Computed values

compound  symmetry  system  functional  remark  result  experimental value
Y₄MgS₇  #8  -  diffusion Monte Carlo on cohesion (with LDA's fixed nodes, against r²SCAN+rVV10)  -  DMC correction to E_coh -0.14 eV per atom  -
Co2Al3  I4/mmm  -  PBEsol+DMFT at 600 K with a fixed double counting, paramagnetic  -  DMFT gap in the paramagnetic phase 0.0 eV; m*/m_band (DMFT) 1.68; γ per formula unit (DMFT) 20.1 mJ/(mol K²); largest equal-time local moment ⟨m_z²⟩^(1/2) from dynamical mean-field theory (DMFT) 1.34 μ_B; largest long-lived local moment along one axis in paramagnetic DMFT 0.32 μ_B  -
LiLaRh₂As₂  #164  -  r2SCAN  -  density 7.82 g/cm3; signed distance to the hull of all other phases (positive above) 11 meV atom⁻¹; cohesive energy Ec 4.71 eV per atom; electronic density of states at the Fermi level N(EF) 0.40 per eV per atom  -
CaCuO2  P4/mmm  -  PBEsol+DMFT at 600 K  -  magnetic-ion contribution to the states at the poorer edge of the DMFT gap (0 if there is no gap or a wide band sets it) 0.00 %  -
calcite-type ScBO3  R-3c  -  r2SCAN  -  density 3.44 g/cm3; signed distance to the hull of all other phases (positive above) -24 meV atom⁻¹; cohesive energy Ec 7.00 eV per atom  density 3.47 g/cm³ (calcite, X-ray)
Sm₂MnTiO₆  #14  -  r²SCAN+U  4f moments left out  largest site-resolved magnetic moment 4.17 μ_B; saturation magnetization 0.00 T; ferromagnetic stabilization energy relative to the lowest competing magnetic order -3 meV per magnetic atom  -
Co₄Ga₃Ge  #229  -  r2SCAN  not an altermagnet  spin polarisation of the current along its most favourable direction 0.00 %; maximum altermagnetic spin splitting 0.00 eV; average altermagnetic (AM) splitting of opposite-spin bands 0.000 eV  -
ZnBe₂Te₃  #9  -  r²SCAN+rVV10  -  formation energy per atom -0.48 eV per atom  -
CrAl₃  #139  -  r2SCAN  -  density 3.75 g/cm3; signed distance to the hull of all other phases (positive above) -68 meV atom⁻¹; cohesive energy Ec 3.77 eV per atom; electronic density of states at the Fermi level N(EF) 0.27 per eV per atom  -
BaAg2SiS4  I-42m  -  AFQMC on the volume (with the RPA's size correction)  -  volume from auxiliary-field quantum Monte Carlo 22.68 Å³ per atom; relative AFQMC correction to the equilibrium volume -1.7 %; auxiliary-field QMC bulk modulus B 52.1 GPa  -
SrV₃O₇  #59  -  HSE06  -  theoretical energy gap 3.83 eV  -
K₅Sc₃F₁₄  #128  (111) face  r2SCAN  -  surface formation energy 0.53 J/m^2  -